{"formula": "monoclinic zirconium dioxide", "case": "C at the O position, in its lowest form at each charge", "xc": "HSE06 hybrid DFT", "remark": "not checked against measurements", "lowest of the three principal elastic dipole components, charge -2, Fermi level pinned to the VBM (positive = lattice dilation) [eV]": 3.6, "second-largest principal value of the elastic dipole tensor Pij at q = -2 with the Fermi level at the valence band edge (positive sign for expansion) [eV]": 6.9, "highest principal component of the elastic dipole tensor, P_max (charge state -2, Fermi level at the valence band maximum, positive for expansion of the host) [eV]": 14.8}
{"formula": "amorphous oxide with a metal composition of In:Ga:Zn = 4:1:1", "case": "O atom (bonded to 3 In; 3.54 Å from the defect) at an O vacancy (charge +2; the missing O was bonded to 2 In and 1 Ga; nearest metals In at 2.1 Å, In at 2.2 Å, Ga at 2.2 Å, In at 3.2 Å and In at 3.9 Å)", "xc": "r2SCAN meta-GGA", "remark": "such values missed their lab check; a learned potential made the glass", "¹⁷O QCC (C_Q) [MHz]": 4.55, "EFG tensor asymmetry": 0.17}